Simulation summary

With r2SCAN+rVV10, we obtain for Ho2NiSb4 (space group #115) a theoretical density of 8.59 g/cm³, an energy above the lowest-energy combination of other phases of 26 meV per atom and a DOS at the Fermi level of 0.40 per eV per atom.

Calculations on Ba24Te15SeO72 (space group P3m1) with r²SCAN yield a theoretical density of 6.26 g/cm³, an energy above the lowest-energy combination of other phases of 12 meV per atom and an E_coh per atom of 4.73 eV per atom.

Calculations on Bi6MoO12 (space group R-3) with r²SCAN yield a theoretical density of 8.75 g/cm³, an energy above the lowest-energy combination of other phases of 31 meV per atom and an E_coh per atom of 4.29 eV per atom.

With r2SCAN+rVV10, we obtain for Cs2ZnZrSe4 (space group #70) a theoretical density of 4.36 g/cm³, an energy above the lowest-energy combination of other phases of 36 meV per atom and an E_coh per atom of 3.90 eV per atom.

Calculations on Ti15VN8 (space group #44) with r²SCAN yield a theoretical density of 5.02 g/cm³, an energy above the lowest-energy combination of other phases of 15 meV per atom, an E_coh per atom of 6.15 eV per atom and a DOS at the Fermi level of 0.45 per eV per atom.

Calculations on SbAsSe3 (space group #62) with r2SCAN+rVV10 yield a theoretical density of 5.58 g/cm³, an energy above the lowest-energy combination of other phases of 14 meV per atom and an E_coh per atom of 2.99 eV per atom.

With optB86b-vdW, we obtain for InGeTe3 (space group #162) a theoretical density of 5.96 g/cm³ and an energy above the lowest-energy combination of other phases of 9 meV per atom.

With r²SCAN, we obtain for BaZrN2 (space group P4/nmm) a theoretical density of 5.83 g/cm³ and an E_coh per atom of 5.86 eV per atom.

Calculations on Ni2InO4 (space group #227) with r²SCAN yield a theoretical density of 6.43 g/cm³, an energy above the lowest-energy combination of other phases of 63 meV per atom, an E_coh per atom of 4.63 eV per atom and a DOS at the Fermi level of 0.45 per eV per atom.

With r2SCAN+U+rVV10, we obtain for Ca2NiTeO6 (space group #14) a theoretical density of 5.23 g/cm³ and an energy above the lowest-energy combination of other phases of -21 meV per atom.

Calculations on ZrTa2C (space group Cmmm) with r2SCAN+rVV10 yield a theoretical density of 11.97 g/cm³, an energy above the lowest-energy combination of other phases of 71 meV per atom, an E_coh per atom of 8.08 eV per atom and a DOS at the Fermi level of 0.53 per eV per atom.

Calculations on tetragonal zinc orthotitanate with r2SCAN+rVV10 yield a theoretical density of 5.39 g/cm³, an energy above the lowest-energy combination of other phases of 7 meV per atom and an E_coh per atom of 5.22 eV per atom. In experiments on Zn2TiO4 (spinel, Fd-3m), the density is 5.12 g/cm³.

Calculations on LaIr2Ga3 (space group Cmcm) with r²SCAN yield a theoretical density of 11.09 g/cm³, an energy above the lowest-energy combination of other phases of 30 meV per atom, an E_coh per atom of 5.20 eV per atom and a DOS at the Fermi level of 0.43 per eV per atom.

Calculations on Cd5OS4 (space group #82) with r2SCAN+D4 yield a theoretical density of 5.11 g/cm³ and an energy above the lowest-energy combination of other phases of 42 meV per atom.

With r2SCAN+rVV10, we obtain for AlS (aluminum monosulfide) (space group #166) a theoretical density of 2.24 g/cm³, an energy above the lowest-energy combination of other phases of 48 meV per atom and an E_coh per atom of 4.41 eV per atom.

Calculations on Sr3Zr4V(AsO4)8 (space group #5) with r2SCANh yield a theoretical density of 4.34 g/cm³ and an energy above the lowest-energy combination of other phases of 67 meV per atom.